Formula; Space group; Functional; Remark; Result
Hf₄PtCo intermetallic; P4/mmm; r2SCAN+SOC; -; magnetic moment 0.14 μB per atom
potassium sodium titanium telluride (K₂Na₂TiTe₄); C222; LDA; -; calculated band gap 1.22 eV
TiRuCoGa intermetallic; F4̄3m; SevenNet-0 (machine-learned potential); -; volume 13.5 Å³ per atom
lithium magnesium mercury nitride (Li₂MgHgN₂); R3m; PET-OMat-S (machine-learned potential); -; formation energy -0.17 eV per atom
Zr5Si; R32; r²SCAN; without LO-TO splitting; highest zone-center phonon 316 cm⁻¹
scandium gallium phosphide (Sc₂GaP); R3̄m; PBEsol; -; elastic Debye temperature 365.4 K
Ga₅BN₆; P3m1; PET-OMAD-S (machine-learned potential); -; "elastic constant C44 87.59 GPa; Poisson's ratio (Hill average) 0.353; Vickers hardness (empirical estimate) 9.702 GPa"
IrRhCuSi; F-43m; LDA (VWN); -; "density of states within about 0.2 eV of the Fermi level 0.349 states/eV per atom; mean Fermi velocity 6.154 10⁵ m/s"
titanium molybdenum silicide (Ti₂MoSi); Ama2; PBEsol; doubtful; "electron-phonon coupling constant λ 0.865; electrons' mean free path at 300 K 1.289 nm"
Bi₄SOSe₂Cl₄; Cm; r2SCAN+D3(BJ); doubtful: the cell and its end members may not have kept one structure; energy of mixing from Bi2SSeCl2 and Bi2OSeCl2 in the P3m1 structure -2.543 meV/atom
RbCdP; P-6m2; PBEsol; -; "elastic constant C33 40.73 GPa; elastic constant C44 11.77 GPa; Poisson's ratio (Hill average) 0.249; longitudinal speed of sound in a polycrystal 3.693 km/s; transverse speed of sound in a polycrystal 2.135 km/s; elastic Debye temperature 228.5 K"
Ba₃La intermetallic; P6̄m2; LDA; without LO-TO splitting; highest zone-center phonon 97 cm⁻¹